Computed values

- boron nitride [P6$_3$/mmc, #194], optimized from the NiAs prototype: rev-vdW-DF2 structural energy difference relative to the P63/mmc form 1763 meV per atom